DFT results

## Sc5GaN6 in #10
SevenNet-l3i5+D3(BJ) (machine-learned potential) results
cell volume per atom: 11 Å^3/atom